DFT results

Formula & System & Theory & Remark & Result \\
\hline
the gas-phase oxidative addition Mo(CO)5 + H2O → MoH(OH)(CO)5 & - & ωB97X-D3(BJ) & - & Δ‡S at 298 K and 1 bar (singlet PES, referenced to separated reactants) -131.4 J/(mol K); ZPE contribution to ΔH‡ relative to the separated reactants on the singlet surface -5.9 kJ mol⁻¹ \\
gas-phase abstraction Rh(acac)(cod) + H → Rh(cyclo[CH2CH2CHCHCH2CHCHCH])(acac) + H2 & acac: acetylacetonate, cod: 1,5-cyclooctadiene & ωB97X-D3(BJ) & - & activation entropy ΔS‡ at 298 K and 1 bar for the doublet pathway from isolated reactants -90.2 J/(mol K); change in zero-point energy on going from the free reactants to the doublet transition state -6.9 kJ mol⁻¹ \\
vapor-phase conversion of Ti(CH3)Cl3 and SiH2Cl2 into TiCl4 and SiH2ClCH3 by exchange of ligands & - & ωB97X-D3(BJ) & - & Δ‡S at 298 K and 1 bar (singlet PES, referenced to separated reactants) -198.7 J/(mol K); ZPE contribution to ΔH‡ relative to the separated reactants on the singlet surface 10.6 kJ mol⁻¹ \\
gas-phase reaction HfCl4 + Si(OH)(NH2)3 → Hf(OSi(NH2)3)Cl3 + HCl & second reactant: a molecular model of a silanol on nitride; surface modeled: silicon nitride & ωB97X-D3(BJ) & another of the model's groups binds in the highest saddle, which may lie too low & Δ‡S at 298 K and 1 bar (singlet PES, referenced to separated reactants) -190.0 J/(mol K); ZPE contribution to ΔH‡ relative to the separated reactants on the singlet surface -4.4 kJ mol⁻¹ \\
the gas-phase silylation SiH3N(CH3)2 + SiHCl3 → CH3N(CH3)SiH2SiCl3 + H2 & - & ωB97X-D3(BJ) & - & Δ‡S at 298 K and 1 bar (singlet PES, referenced to separated reactants) -177.0 J/(mol K); ZPE contribution to ΔH‡ relative to the separated reactants on the singlet surface -0.4 kJ mol⁻¹ \\
silyl-transfer reaction SiHCl3 + SiH2Cl2 → SiHCl2SiHCl2 + HCl in the gas phase & - & ωB97X-D3(BJ) & - & Δ‡S at 298 K and 1 bar (singlet PES, referenced to separated reactants) -155.1 J/(mol K); ZPE contribution to ΔH‡ relative to the separated reactants on the singlet surface -5.3 kJ mol⁻¹ \\
the gas-phase protolysis CoCp(CO)2 + HCl → CoCl(CO)2 + CpH & - & ωB97X-D3(BJ) & - & Δ‡S at 298 K and 1 bar (singlet PES, referenced to separated reactants) -148.7 J/(mol K); ZPE contribution to ΔH‡ relative to the separated reactants on the singlet surface -1.2 kJ mol⁻¹ \\
bimolecular oxidative-addition reaction between MoCl4(g) and CH3OH(g) producing MoH(CH3O)Cl4(g) & - & ωB97X-D3(BJ) & - & Δ‡S at 298 K and 1 bar (singlet PES, referenced to separated reactants) -170.3 J/(mol K); ZPE contribution to ΔH‡ relative to the separated reactants on the singlet surface -5.8 kJ mol⁻¹ \\